Relaxed structures from a DFT study of a free-standing 1 nm thick (111) film of Ni (Fm-3m); 5 atomic layers

They can include metastable forms, forms that only their symmetry keeps from distorting, and reference structures, such as a clean host or a free molecule. Many lattices were held, and may come from another functional.

A film (5 Ni atoms, net moment 3.2 μB), relaxed in PBEsol:
5
Lattice="2.4478 0 0 1.2239 2.1198 0 0 0 23" pbc="T T F"
Ni 1.224 0.707 7.527
Ni 0 0 9.501
Ni 2.448 1.413 11.5
Ni 1.224 0.707 13.499
Ni 0 0 15.473
